C<sub>8</sub>H<sub>16</sub>CoO<sub>12</sub> [P-1] was studied in r²SCAN+U+rVV10, where its average spin moment per Co atom including induced moments equals 3 μ_B.
Ca<sub>3</sub>LaBi<sub>3</sub> [P2<sub>1</sub>3] was studied in r²SCAN+rVV10, where its NN Ca–Bi separation equals 3.21 Å and its NN La–Bi separation equals 3.24 Å.